| crystal | symmetry | case | method | result |
|---|---|---|---|---|
| Si | Fd-3m | interstitial Fe at the intrinsic stacking fault on (111), charge 0 | r²SCAN | μ_Fe (lowest-energy fault site) 1.68 Bohr magnetons; local magnetic moment on Fe in the bulk-like region away from the fault 1.93 Bohr magnetons |
| cubic Al1 Ru1 | Pm-3m, no. 221 | substitutional Fe on the Al sublattice at an anti-phase boundary on (112), with a shift of 1/2[11-1], after sliding sideways from the ideal structure | r²SCAN | m_Fe at the fault-plane nearest site 2.81 Bohr magnetons; local magnetic moment on Fe in the bulk-like region away from the fault 2.80 Bohr magnetons |